LiPd2In (Fm-3m, No. 225), on the lattice of ZrPd2In by DFT (PBEsol) -> ⟨dNN⟩ 2.829 Å, ⟨dNN⟩ (Li site, 8-fold coordination) 2.829 Å
Ti2MoTe6 (P-6m2), on the lattice of W2MoTe6 by r2SCAN+rVV10 -> ⟨dNN⟩ 2.739 Å, ⟨dNN⟩ (Ti site, 6-fold coordination) 2.746 Å
Sb2SSe2 (Cc, No. 9) by DFT (PBEsol) -> ⟨dNN⟩ 2.554 Å, lattice constant a 12.29 Å, unit-cell edge length b 7.585 Å, angle β between the conventional lattice vectors a and c 122.5 deg, ⟨dNN⟩ (Sb site, 4-fold coordination) 2.722 Å
Cd5SeTe4 (I-4), +2.25% shear strain between [110] and [001] by r2SCAN meta-GGA -> ⟨dNN⟩ 2.752 Å, minimum distance from Cd to its nearest neighbors 2.674 Å, longest Cd–X distance (X = first-shell neighbor) 2.850 Å
Pd5In (Cmmm, No. 65), +3.6% shear strain between [010] and [100] by r2SCAN meta-GGA -> ⟨dNN⟩ 2.731 Å, minimum distance from Pd to its nearest neighbors 2.719 Å, longest Pd–X distance (X = first-shell neighbor) 2.852 Å
Pd2GeSi (P21), on the lattice of Ni2GeSi by r2SCAN meta-GGA -> ⟨dNN⟩ 2.408 Å, ⟨dNN⟩ (Pd site, 13-fold coordination) 2.623 Å
YNiGe2 (Cmcm, No. 63), +3% biaxial strain in the (010) plane, other dimensions held by r2SCAN meta-GGA -> ⟨dNN⟩ 2.545 Å, minimum distance from Ge to its nearest neighbors 2.314 Å, longest Ge–X distance (X = first-shell neighbor) 2.543 Å
RaCrF6 (R-3m), on the lattice of RaMoF6 by r2SCAN meta-GGA -> ⟨dNN⟩ 1.979 Å, ⟨dNN⟩ (Cr site, 6-fold coordination) 1.843 Å
ZrTiO4 (P21, No. 4), +3.38% shear strain between [010] and [001] by r2SCAN meta-GGA -> ⟨dNN⟩ 1.964 Å, minimum distance from Ti to its nearest neighbors 1.832 Å, longest Ti–X distance (X = first-shell neighbor) 2.300 Å
SrPbMo2O8 (I-4, No. 82), on the lattice of CaPbMo2O8 by HSE06 hybrid DFT -> ⟨dNN⟩ 1.893 Å, ⟨dNN⟩ (Sr site, 8-fold coordination) 2.563 Å
VMoCu14 (Imm2, No. 44), on the lattice of VMoNi14 by r2SCAN meta-GGA -> ⟨dNN⟩ 2.454 Å, ⟨dNN⟩ (Cu site, 12-fold coordination) 2.482 Å
PdSn4 (Ccce, No. 68), +3% biaxial strain in the (001) plane, other dimensions held by r2SCAN meta-GGA -> ⟨dNN⟩ 2.843 Å, minimum distance from Sn to its nearest neighbors 2.843 Å, longest Sn–X distance (X = first-shell neighbor) 2.856 Å
InGa5Al2P2As6 (Fmm2, No. 42), -4.5% biaxial strain in the (001) plane, other dimensions held by r2SCAN meta-GGA -> ⟨dNN⟩ 2.367 Å, minimum distance from Ga to its nearest neighbors 2.328 Å, longest Ga–X distance (X = first-shell neighbor) 2.382 Å
Ga5AsSb4 (I-4, No. 82), +1.5% biaxial strain in the (110) plane, other dimensions held by HSE06 hybrid DFT -> ⟨dNN⟩ 2.588 Å, minimum distance from Ga to its nearest neighbors 2.505 Å, longest Ga–X distance (X = first-shell neighbor) 2.692 Å
Mn2CoPb3 (Cmmm), on the lattice of Mn2CoSn3 by DFT (PBEsol) -> ⟨dNN⟩ 2.634 Å, ⟨dNN⟩ (Pb site, 6-fold coordination) 2.653 Å
CrAsS2 (C2/m, No. 12), on the lattice of CrSbS2 by r2SCAN meta-GGA -> ⟨dNN⟩ 2.478 Å, ⟨dNN⟩ (As site, 2-fold coordination) 2.660 Å
Pb2Hf7O16 (R-3, No. 148), +3.6% shear strain between [1-100] and [0001] by HSE06 hybrid DFT -> ⟨dNN⟩ 2.102 Å, minimum distance from O to its nearest neighbors 2.018 Å, longest O–X distance (X = first-shell neighbor) 2.763 Å
BaIn2O4 (P21/m, No. 11), +1.6% biaxial strain in the (100) plane, other dimensions held by r2SCAN meta-GGA -> ⟨dNN⟩ 2.254 Å, minimum distance from In to its nearest neighbors 2.156 Å, longest In–X distance (X = first-shell neighbor) 2.274 Å
CdPb4S4Se (R3m, No. 160), on the lattice of MgPb4S4Se by HSE06 hybrid DFT -> ⟨dNN⟩ 2.901 Å, ⟨dNN⟩ (Cd site, 6-fold coordination) 2.815 Å
TiMo3 (R-3m, No. 166), +3% biaxial strain in the (11-20) plane, other dimensions held by r2SCAN meta-GGA -> ⟨dNN⟩ 2.738 Å, minimum distance from Mo to its nearest neighbors 2.738 Å, longest Mo–X distance (X = first-shell neighbor) 2.875 Å
Na3VSe4 (Imm2, No. 44), on the lattice of Ag3VSe4 by DFT (PBEsol) -> ⟨dNN⟩ 2.429 Å, mean first-shell distance ⟨R⟩ for the Na site 2.788 Å
LaPdCuLi (R3m, No. 160), +2.4% shear strain between [11-20] and [1-100] by r2SCAN meta-GGA -> ⟨dNN⟩ 2.654 Å, minimum distance from Li to its nearest neighbors 2.542 Å, longest Li–X distance (X = first-shell neighbor) 2.593 Å
ScGaAl2O6 (P-3m1, No. 164), +3% uniaxial strain along [0001], other dimensions held by r2SCAN meta-GGA -> ⟨dNN⟩ 1.925 Å, minimum distance from O to its nearest neighbors 1.813 Å, longest O–X distance (X = first-shell neighbor) 2.120 Å
Co3AgCu4 (Cm, No. 8), +3.38% shear strain between [100] and [010] by r2SCAN meta-GGA -> ⟨dNN⟩ 2.447 Å, minimum distance from Co to its nearest neighbors 2.349 Å, longest Co–X distance (X = first-shell neighbor) 2.789 Å